DFT results

Task: estimate the HSE06 result for a C_O center (site 1 of 3) in Sr₂Cu₃O₅ (space group Cmmm, orthorhombic) (doped with 10% carbon).
Answer: electronic DOS in a window of about ±0.4 eV centered on the Fermi energy 0.232 states/eV per atom

Task: estimate the vdW-DF3-opt1 result for RhNiP(10-10) (space group P-62m, hexagonal) (t_film = 20.4 Å).
Answer: work function 5.16 eV

Task: estimate the HSE06 result for the (010) surface of Nb2WMo3 (space group Cmmm) (6.7 Å film) (remark: doubtful: it includes the strain energy of another functional's geometry).
Answer: surface energy per unit area 3.33 J/m^2

Q: What does r2SCAN give for an As_Si center (4-fold site) in CaNiSi₂ (space group C2/c, monoclinic) (1 of 16 replaced)?
A: The electronic DOS in a window of about ±0.4 eV centered on the Fermi energy is 0.378 states/eV per atom.

Task: estimate the PET-OMat-S (machine-learned potential) result for TiNiSnS₃ (space group P2₁/m, monoclinic) (remark: doubtful: it includes the strain energy of another functional's geometry).
Answer: formation energy from the elements -0.80 eV/atom

Task: estimate the SevenNet-0 (machine-learned potential) result for CrPdP(10-10) (space group P-62m, hexagonal) (t_film = 10.9 Å).
Answer: surface energy per unit area 0.94 J/m^2

Q: What does optPBE-vdW give for a neutral Ti vacancy (7-fold site) in Ti2Ni2Sn (space group P42/mnm) (40-atom cell, from the pure elements) (remark: doubtful: it includes the strain energy of another functional's geometry)?
A: The formation energy E_f is 2.60 eV.

Task: estimate the PBEsol result for SrPt₂CuGa(1 0 0) (space group I-4m2, tetragonal) (t_film = 8.3 Å).
Answer: electronic DOS in a window of about ±0.2 eV centered on the Fermi energy 0.493 states/eV per atom

Task: estimate the BLYP+D3 result for Zn₃HgGe₂Te₈ (space group C2, monoclinic) (remark: doubtful: it includes the strain energy of another functional's geometry).
Answer: formation energy from the elements -0.18 eV/atom

Q: What does LDA give for CaCu₂Ge(10-10) (space group P6₃/mmc, hexagonal) (t_film = 10.7 Å)?
A: The work function is 3.56 eV.

Task: estimate the MACE-MPA-0 (machine-learned potential) result for a neutral Vac_Co center (next to 10 Co and 2 Cu) in Co₈Cu (space group I4/mmm, tetragonal) (27-site supercell, μ_Cu at the Cu-rich limit).
Answer: formation energy E_f 1.73 eV

Q: What does PBEsol give for a neutral Vac_Br center in Cs₄H₃Br (space group Pmmm, orthorhombic) (calculated in a cell of 32 atoms)?
A: The theoretical largest eigenvalue gap in the neighborhood of the Fermi level is 1.700 eV and the theoretical energy separation between the highest filled and lowest empty states is 0.323 eV.

Q: What does LDA give for Mg₂PbF₆ (space group P-31m, trigonal)?
A: The electron band mass is 0.67 m_e.

Q: What does HISS give for a W_Nb center in niobium digermanide (space group P3₂12, trigonal) (1 of 9 replaced)?
A: The electronic DOS in a window of about ±0.4 eV centered on the Fermi energy is 0.269 states/eV per atom.

Q: What does r2SCAN+D3(BJ)-ATM give for SrPtAuAl₅ (space group Imm2, orthorhombic)?
A: The volume is 19.0 Å3/atom.

Task: estimate the PBEsol result for TaCu₅ (space group P4/mmm, tetragonal).
Answer: lowest q = 0 optical phonon frequency ν_opt (minus sign if imaginary) 91.78 cm-1

Q: What does TASK give for a Sn_Al center in ZrNb₂Al (space group P4/mmm, tetragonal) (1 of 8 replaced)?
A: The electronic DOS in a window of about ±0.4 eV centered on the Fermi energy is 0.815 states/eV per atom.

Q: What does LDA give for a neutral Y-on-Pd antisite in YPdGa2 (space group Cmcm) (32-atom cell)?
A: The electronic DOS in a window of about ±0.4 eV centered on the Fermi energy is 0.457 states/eV per atom.

Task: estimate the HSE06 result for the (010) surface of MnOF2 (space group P21/c) (4.9 Å film).
Answer: net magnetic moment μ 1.00 μ_B/atom

Task: estimate the r2SCANh result for Sr2ZnO2I2 (space group C2/m).
Answer: theoretical largest eigenvalue gap in the neighborhood of the Fermi level 4.532 eV and theoretical energy separation between the highest filled and lowest empty states 4.532 eV

Task: estimate the r2SCAN result for HfZn₃Ga₃ (space group R-3m, rhombohedral).
Answer: elastic constant C33 152.8 GPa, elastic constant C44 37.54 GPa, Poisson's ratio νH in the Hill approximation 0.254, longitudinal acoustic velocity (polycrystalline average) 4.478 km s⁻¹, vt (polycrystal) 2.572 km s⁻¹ and Debye temperature (elastic) 326.3 K

Task: estimate the SevenNet-0 (machine-learned potential) result for a neutral Fᵢ center in Cd₃S₂Se (space group P6₃mc, hexagonal) (36-atom cell, μi = μi(pure element)).
Answer: formation energy E_f -1.89 eV

Q: What does HSE06 give for the (10-10) surface of HfRh3Ge2 (space group P63/mmc) (11.0 Å film)?
A: The work function is 4.61 eV.

Q: What does r2SCAN give for a neutral Vac_Cu center (site 3 of 5) in SrMgCu₁₀ (space group Pmmm, orthorhombic) (calculated in a cell of 24 atoms)?
A: The electronic DOS in a window of about ±0.4 eV centered on the Fermi energy is 0.325 states/eV per atom.